An In atom (bonded to 6 O; 3.04 Å from the defect) at interstitial H (charge -1; as a hydroxyl; nearest metals In at 2.7 Å, In at 2.8 Å, In at 2.8 Å, In at 2.8 Å and In at 2.9 Å) in amorphous In-Zn oxide (In:Zn = 5:1) was studied in r2SCAN (remark: not checked against measurements; a learned potential made the glass; metals trap two of the electrons, and in HSE06 such forms are almost never as stable as charge +1; includes a lasting rearrangement of the glass; without the cell's charged background, about 0.2 eV higher per unit of positive charge; with the core hole its sign may differ), where its initial-state In 1s binding energy relative to the average for indium in the defect-free film equals -0.60 eV and its initial-state In 1s core-level shift (CLS) from the same atom's binding energy in the pristine structure equals -0.18 eV.